Calculations on AgAuSn<sub>8</sub> in C222 with HSE yield a theoretical energy band gap of 0.00 eV.

With SevenNet-l3i5 (machine-learned potential), we obtain for Ti3Pt2PdGa2Al in Amm2 a formation energy per atom of -0.84 eV per atom.

With r²SCAN, we obtain for HfBi<sub>2</sub> in P4/nmm a V/N of 27.0 Å3/atom.

With HSE, we obtain for ordered MgS<sub>0.8</sub>Te<sub>0.2</sub> in I-4m2 (+0.75% equibiaxial strain in (001)) a theoretical energy band gap of 2.59 eV.

With SCAN, we obtain for ScGaCO in P6<sub>3</sub>mc a theoretical energy band gap of 1.58 eV.

With MS-PBEl, we obtain for TiCu<sub>3</sub>Ga<sub>4</sub> in P4/mmm a V/N of 13.9 Å3/atom.

Calculations on PbSc2GeO6 in R3 with r2SCAN+rVV10 yield a formation energy per atom of -2.68 eV per atom.

With GGA-PBEsol, we obtain for BeHg<sub>2</sub>MgTe<sub>4</sub> in I-4 a CBM effective mass of 0.09 m₀.

Calculations on In<sub>3</sub>P<sub>2</sub>Sb in I-4m2 (pressurized to 2 GPa) with B3LYP yield a theoretical min. direct gap of 1.014 eV.

With HSE, we obtain for Rh<sub>4</sub>Co in I4/m a theoretical energy band gap of 0.00 eV.

Calculations on ordered Cd<sub>0.2</sub>Zn<sub>0.8</sub>O in R3m (+2% equibiaxial strain in (0001)) with HSE (remark: without LO-TO splitting) yield an ω<sub>max</sub>(Γ) of 575 1/cm.

Calculations on FeGa in Pm-3m with PBEsol+SOC yield a net spin moment of 0.38 μB/atom.